Computed values

[r²SCAN+rVV10] (101) surface of α-cristobalite SiO2 with 4.9 Q³ silanols per nm², reaction Y-O-H* + SiCl4 → Y-O-SiCl3* + HCl (next cycle's ligand exchange; following O-H* + YCp3 → O-Y(C5H5)2* + CpH and then O-Y(C5H5)2* + H2O → O-Y(C5H5)(OH)* + CpH and then O-Y(C5H5)(OH)* + H2O → O-Y(OH)2* + CpH; the grafted Y is bonded to three O and one OH of the surface), cell area 1.63 nm² (remark: not checked against measurements; a surface group had already gained or lost an atom, unlike in the equation; the starting fragment isn't quite the equation's): reactant adsorption energy (negative if bound) = -1.13 eV, ΔE from infinitely separated reactants to infinitely separated products = -1.10 eV, net energy change for adsorption plus surface reaction, starting from separated reactants and excluding product desorption = -1.63 eV, volatile by-product desorption energy = 0.53 eV
[r²SCAN] amorphous multicomponent oxide with In, Ga and Zn cations in a mole ratio of 2:1:3, In atom (bonded to 6 O at 2.08 to 2.40 Å), defect-free, melt-quenched sample 6 (remark: such values missed their lab check, which had only other elements; a learned potential made the glass): ¹¹⁵In nuclear quadrupole coupling constant (C_Q) = 180 MHz, quadrupole asymmetry parameter η = 0.88